First-principles data

Within r2SCAN+rVV10, a free-standing (011) slab of nonpolar orthorhombic (Pbcn) Hf0.5Zr0.5O2 with 8 cation layers (indexed on a 4.9 × 5.7 × 5.2 Å cell, Hf and Zr in alternate planes, with 2 H2O taken up on each face per 38 Å² cell) (remark: not checked against measurements; it may have no barrier to the lower form; sensitive to the arrangement of H; only metastable) is found to have a deviation of the cation interplanar spacing d_1,2 from its bulk value (planes indexed from the higher-vacuum-level surface) of -5.9 %, a deviation of the cation interplanar spacing d_2,3 from its bulk value (planes indexed from the higher-vacuum-level surface) of 0.2 %, a deviation of the cation interplanar spacing d_3,4 from its bulk value (planes indexed from the higher-vacuum-level surface) of 0.8 %, a deviation of the cation interplanar spacing d_4,5 from its bulk value (planes indexed from the higher-vacuum-level surface) of -1.4 %, a deviation of the cation interplanar spacing d_5,6 from its bulk value (planes indexed from the higher-vacuum-level surface) of 0.1 % and a deviation of the cation interplanar spacing d_6,7 from its bulk value (planes indexed from the higher-vacuum-level surface) of -0.7 %.
Within ωB97M-V/SMD//B3LYP-D4, Si–O bond scission in Si(OSiH3)(OH)2-OH, a molecular model of SiO2, via acidic hydrolysis with H3O⁺ in water (3 further explicit waters, etchant at 1 mol/L, associative path) (remark: this method missed its lab check; probably too high, as the hydronium must stay beside the bond) is found to have a Gibbs free energy of the reactant complex relative to the separated reactants at 25 °C of 28.7 kJ mol⁻¹, a G(TS1) − G(separated reactants) for Si–O bond formation with H transfer at 25 °C of 71.4 kJ mol⁻¹, a ΔG of the adduct intermediate with respect to the separate reactants at 25 °C of 60.8 kJ mol⁻¹, a relative Gibbs energy of TS2 (Si-O cleavage and H transfer, 25 °C, separated reactants = 0) of 71.0 kJ mol⁻¹ and a relative free energy of the product complex (PC) at 25 °C, with the sum of the isolated reactants set to zero of 30.2 kJ mol⁻¹.